Calculated properties

We ran r²SCAN+rVV10 on a free-standing (101) film of 8 cation layers cut from polar orthorhombic (Pca21) ZrO2 (polar axis c, with 4 H2O taken up on each face and 1 × (H⁺ taken off on the positive face and H⁺ added on the negative face) per 37 Å² cell) (remark: not checked against measurements) and found that its d_7,8 (cation layers numbered from the P+ surface) is 1.811 Å.

We ran r²SCAN+rVV10 on a freestanding (110)-oriented tetragonal Hf0.5Zr0.5O2 (P42/nmc) thin film with a thickness of 8 cation layers (alternating Hf/Zr planes, 2 F substituting for each of 2 O per 26 Å² per side, indexed to a 3.6 × 3.6 × 5.2 Å cell) (remark: not checked against measurements; it may have no barrier to the lower form; only metastable) and found that its vertical distance from cation layer 7 to cation layer 8, counted from the face where the vacuum level is higher is 2.670 Å.

When a slab model of the orthorhombic Pca21 HfO2 (111) surface (free-standing, 8 cation layers) (polar c axis, 45 Å² surface cell with 4 H2O adsorbed per face and 1 H⁺ moved from the P+ face to the P− face) is calculated with r²SCAN+rVV10 (remark: not checked against measurements), the d_7,8 (cation layers numbered from the P+ surface) is 2.930 Å.